According to PBEsol, Mo substituting for Nb in WC-type NbN (P-6m2) (25% Mo) has a DOS within ~0.4 eV of EF of 0.267 states/eV per atom.

At the TM level, Fe substituting for Cu in CaCu3Ir4O12 (Im-3) (1 in 6) (remark: doubtful: the average over energy may be far from the value at the Fermi level itself, and can even change the other way) shows a DOS within ~0.4 eV of EF of 0.577 states/eV per atom.

At the LDA level, half-Heusler TiNiSb shows a DOS within ~0.4 eV of EF of 1.322 states/eV per atom.

According to PBEsol, trigonal Ca2MgHf9N3 (P-3m1) has a DOS within ~0.4 eV of EF of 0.679 states/eV per atom and an energy relative to the composition-weighted average of MgHf3N and CaHf3N in their Pm-3m forms of 16.14 meV atom⁻¹.

According to r2SCAN+D3(BJ)-ATM, a neutral Zr antisite on the Mg site in orthorhombic MgZr3N (Pmmm) (30-site supercell) has a DOS within ~0.4 eV of EF of 0.661 states/eV per atom.

At the HSE03 level, a neutral N interstitial in monoclinic ZrV6Sn4 (C2/m) (33-site supercell) shows a DOS within ~0.4 eV of EF of 0.459 states/eV per atom.

According to r2SCAN, a Ru-for-Co substitution (site 3 of 4) in rhombohedral Rh3Co4 (R3m) (6.25% Ru substitution) has a DOS within ~0.4 eV of EF of 1.034 states/eV per atom, a spin polarization near EF of -36.91 %, a cell spin magnetic moment of 38.59 μ_B and a highest spin moment of any atom of 2.179 μ_B.

According to HSE06, a Ge-for-Si substitution in hexagonal LaRh6Si3Sb (P-6m2) (1 out of 9) has a DOS within ~0.4 eV of EF of 0.291 states/eV per atom.

According to r2SCAN, monoclinic TlFeS2 (C2/m) (remark: not the ground state; doubtful: the cells may be in different spin or electronic states, so their differences needn't come from the stated change) has a DOS within ~0.4 eV of EF of 0.687 states/eV per atom.

According to LDA, a Zr-for-Sr substitution in hexagonal Sr2NiZn2P3 (P63/mmc) (1 out of 12) has a DOS within ~0.4 eV of EF of 0.285 states/eV per atom.

According to vdW-DF-cx, tetragonal Y2CuAl7 (P4mm) has a DOS within ~0.4 eV of EF of 0.376 states/eV per atom.

At the HSE06 level, a neutral F vacancy (site 1 of 3) in AgRhF5 (C2/c) (28-atom cell) shows a DOS within ~0.4 eV of EF of 0.193 states/eV per atom, a spin polarization near EF of -95.39 %, a cell spin magnetic moment of 5 μ_B and a highest spin moment of any atom of 0.701 μ_B.

According to HSE06, a neutral V vacancy (site 2 of 7) in V15Co (Cmmm) (32-atom cell) has a DOS within ~0.4 eV of EF of 1.076 states/eV per atom.

According to r2SCAN+rVV10, triclinic LaYRu2Pb2Si2 (P-1) has a DOS within ~0.4 eV of EF of 0.392 states/eV per atom and an energy relative to the composition-weighted average of LaRuPbSi and YRuPbSi in their P21/m forms of 8.141 meV atom⁻¹.

At the rev-vdW-DF2 level, a neutral Be vacancy defect (12-fold site) in rhombohedral Be17Ta2 (R-3m) (38-site supercell) shows a DOS within ~0.4 eV of EF of 0.194 states/eV per atom.

At the revTPSS level, a Sb-for-Cr substitution in cubic WCr4Ga (F-43m) (1 out of 16) shows a DOS within ~0.4 eV of EF of 0.680 states/eV per atom.